Simulation summary

At the r2SCAN+rVV10 level, Li2Tl2SiSe4 in Ibam shows a net spin moment of 0.00 μB/atom.

According to r2SCAN+rVV10, ordered WOBr0.5Cl1.5 in #8 has a theoretical density of 6.23 g/cm3, an energy relative to competing phases of 2 meV per atom, an atomisation energy per atom of 4.93 eV/atom and a density of states at the Fermi energy of 0.26 per eV per atom.

According to r2SCAN, HgNa2F4 in #62 has a calculated min. direct gap of 2.26 eV.

According to PBEsol, BiLaO2Cl2 in #99 has a volume of 18.6 Å³/atom.

According to r2SCAN, Au7K4Ge2 in #166 has a theoretical density of 8.14 g/cm3, an energy relative to competing phases of -42 meV per atom, an atomisation energy per atom of 3.08 eV/atom and a density of states at the Fermi energy of 0.23 per eV per atom.

At the r2SCAN level, Hf4MgC3 in #166 shows an E_form of -0.84 eV/atom.

At the r2SCAN, harmonic level, Sn2CuIrTi2 in #122 (element: Sn) shows a r2SCAN frequency of the lowest optical mode at Γ (negative values denote imaginary frequencies) of 100 cm^-1, a max. phonon frequency at q = 0 (r2SCAN, without NAC) of 286 cm^-1, a lowest wavenumber of the cell-doubling phonons calculated with r2SCAN (negative if imaginary) of 67 cm^-1, a r²SCAN minimum phonon frequency (negative if imaginary, otherwise set to 0) of 0 cm^-1, a r²SCAN maximum phonon frequency ω_max of 287 cm^-1 and a r2SCAN phonon frequency averaged over all modes of 177 cm^-1.

According to the Bethe-Salpeter equation (on r2SCAN's bands, from G0W0's gap), NaLiBeF4 in Pnma (gap: G0W0) has a calculated lowest dipole-allowed excitonic transition energy (using the G_0W_0 gap) of 11.26 eV.

According to r2SCAN, PtRuLaSi2 in #119 has a calculated electronic band gap of 0.00 eV.

At the r2SCAN level, WTeO6 in P312 (remark: without LO-TO splitting) shows a highest-frequency Γ mode without LO–TO splitting of 919 cm^-1.

According to r2SCAN with the coupling to phonons, PdRe3 in #194 has a r2SCAN Sommerfeld coefficient of 3.91 mJ/(mol K²).

According to r2SCAN, NaLiZnCl4 in Pc has a maximum longitudinal piezoelectric stress coefficient of 0.40 C/m2, a hydrostatic piezoelectric charge coefficient of 15.6 pC/N, a highest piezoelectric coupling k² for thickness-longitudinal vibration of 23.5 %, a largest squared coupling factor of the thickness-shear mode of 36.1 %, a maximum effective transverse piezoelectric coefficient e31,f of 0.44 C/m2 and a highest thin-film figure of merit for energy harvesting (e31,f²/ε) of 3.5 GPa.